O-vacancy defect near the interface of an amorphous La₂O₃ film on amorphous SiO₂, 0.5 Å deep in the a-La₂O₃ layer measured from interface 1, bonded to 2 La and 1 Si; hybrid DFT (HSE06) (remark: one site in one model; not converged with the cell's size; this method missed its lab check); (+1/0) charge transition level above the a-La₂O₃ VBM: 2.14 eV; trap level (+1/0) below E_C of a-La₂O₃: 2.58 eV; (+1/0) charge transition level above the a-SiO₂ VBM: 4.20 eV; trap level (+1/0) below E_C of a-SiO₂: 3.27 eV
bare C54-phase TiSi₂(001), C atom (in C3H9Si; bonded to 3 H and Si; one of 2 alike) of reacted SiMe3(OMe) (split into C3H9Si (on Si and Ti) and CH3O (on Ti)), surface coverage 0.64 nm⁻²; PBEsol ΔSCF on r2SCAN+rVV10 geometries (remark: its lab check passed, but had no case like this; the thin slab distorts; the surface is metastable, as it has a lower form; other products may be lower); C 1s core-level binding energy relative to E_F (calibrated against one experimental peak): 284.24 eV
α-cristobalite SiO₂(101) surface with 4.9 single silanol groups per nm², band of the bend of OH bonded to Hf and Si (one mode per cell) at the reacting site before the step O-HfCl3* + H2 → O-HfHCl2* + HCl (earlier: HfCl4 binds at O-H and loses Cl as HCl), slab model with a cell area of 1.6 nm²; DFT (PBEsol) (remark: such values missed their lab check in r2SCAN+rVV10); harm. freq.: 1152 1/cm
amorphous mixed oxide of indium, gallium and zinc in the atomic proportions 3:1:1, O atom (neighbours Ga at 1.91 Å (which has 3 O), Zn at 1.95 Å (4 O), In at 2.16 Å (6 O); 2.86 Å from the defect) at an O vacancy with one H 2.2 Å away (charge 0; as H on metal; the missing O was bonded to 2 In and 1 Ga; the metals nearest to the vacant site are In at 1.7 Å, Ga at 1.9 Å, In at 2.9 Å, Zn at 3.2 Å and In at 3.4 Å); HSE06 on r2SCAN geometries (remark: a learned potential made the glass; it may ionize in a larger cell; this form is never the stable one in HSE06); s contribution to the local spin moment in the PAW sphere: 0.012 electrons; α minus β p-electron population in the atom's PAW sphere: 0.075 electrons
Sn-substituted ZrO₂ (monoclinic, P21/c) with a Sn cation fraction of 6.25%, coherent with the (001) plane of the polar phase at +2% biaxial strain, in its own most stable orientation, one SQS supercell (Zr₃₀Sn₂O₆₄); DFT (LDA) (remark: not checked against measurements); ΔE vs. polar Pca21 film: -65.2 meV per formula unit
amorphous mixed oxide of indium, gallium and zinc in the atomic proportions 1:4:1, Ga atom (bonded to 4 O; 4.00 Å from the defect) at interstitial H (charge -1; as H on metal; nearest metals In at 1.9 Å, In at 2.1 Å, Ga at 2.8 Å, In at 3.0 Å and Ga at 3.0 Å); HSE06 on r2SCAN geometries (remark: such values missed their lab check; a learned potential made the glass; usually not the lowest form at this charge); NQCC C_Q for Ga-71: 15.1 MHz
ordered Hf₀.₅Zr₀.₅O₂ (space group Pc), Si–Sc complex (Si_Hf–Sc_Hf), polar orthorhombic polymorph, (001) planes occupied alternately by hafnium and zirconium, defect with net charge 0, electron spin 1/2 and symmetry close to C1; PBEsol on HSE06 geometries (remark: a lower, rearranged state exists); total spin population on the Hf atoms: 0.00 electrons; total spin population on the O atoms: 1.02 electrons; total spin population on the Sc atoms: 0.00 electrons; total spin population on the Si atoms: -0.01 electrons; total spin population on the Zr atoms: -0.01 electrons
rock-salt ZnO co-doped with 4.17 at.% Li and 4.17 at.% Al (cation basis), unstressed, disorder represented by a single Zn₄₄Li₂Al₂O₄₈ quasirandom cell; r2SCAN+rVV10; effective coordination number of O: 5.8; mean bond length of oxygen atoms: 2.111 angstrom